DFT results

Formula & Theory & Remark & log10 of the high-pressure-limit rate constant in s⁻¹ at 400 °C \\
\hline
the gas-phase reaction TaCl4(NMe2) → TaHCl4 + MeN=CH2 & transition-state theory on ωB97M(2)//PBE0-D3(BJ) & not checked against measurements; the saddle lies below the separated products & -1.1 \\